Computed values

DFT-PBEsol run on TaMoWAl (I4/mmm) finished: polycrystalline longitudinal sound velocity = 4.785 km s⁻¹, aggregate shear-wave velocity VS = 2.224 km s⁻¹, Debye temperature from elastic constants = 296.1 K
DFT-PBEsol run on cubic calcium metagermanate perovskite finished: polycrystalline longitudinal sound velocity = 8.392 km s⁻¹, aggregate shear-wave velocity VS = 4.972 km s⁻¹, Debye temperature from elastic constants = 750.0 K [observed: CaGeO3 (cubic): longitudinal speed of sound 8.15 km/s (polycrystal, sample density 4.87 g/cm3); CaGeO3 (perovskite, Pnma): transverse speed of sound 4.59 km/s (isotropic aggregate value)]
PET-MAD-S 1.6 (machine-learned potential) run on PdTl2Cl6 (Fm-3m) finished: polycrystalline longitudinal sound velocity = 2.438 km s⁻¹, aggregate shear-wave velocity VS = 1.333 km s⁻¹, Debye temperature from elastic constants = 149.4 K
DFT-PBEsol run on Nb2MoSiGe (Pmc21) finished: polycrystalline longitudinal sound velocity = 6.660 km s⁻¹, aggregate shear-wave velocity VS = 3.758 km s⁻¹, Debye temperature from elastic constants = 499.1 K